Simulation summary

PdTi3O (No. 221) was studied in r2SCAN, where its volume equals 13.6 Å³/atom.